Q: What does DFT (r2SCAN) give for RbNaCdSnCl6 [R3]?
A: The hole mass (harmonic mean over directions) is 1.190 m_e.

Q: What does DFT (r2SCAN) give for CdHg₅Se₂Te₄ [Cm] (under 1 GPa)?
A: The longest distance from Se to its first shell of neighbours is 2.713 Å and the change in volume is -2.180 %.

Task: estimate the SCAN+rVV10 result for BeCd₄SSe₄ [Imm2].
Answer: calculated band gap 1.2 eV

Q: What does DFT (r2SCAN) give for LaIr₂Zn₂ intermetallic [I4/mmm]?
A: The energy of formation is -0.5 eV/atom.

Task: estimate the r2SCAN+rVV10 result for Cu₂Se₂SiSrTe₂ [C2].
Answer: volume 25 Å³/atom

Q: What does vdW-DF give for W₃V intermetallic [Fm3̄m]?
A: The density of states within about 0.4 eV of the Fermi level is 0.461 states/eV per atom.

Measurements on unstrained MnNi (L1_0, P4/mmm) find a band gap of 0 eV (a metal, no gap).
Task: estimate the LDA (VWN) result for MnNi [Pmma] (on the lattice of MnPt).
Answer: calculated band gap 0.0 eV

Task: estimate the DFT (PBEsol) result for ScTiPtGa intermetallic [P4mm].
Answer: volume 16 Å³/atom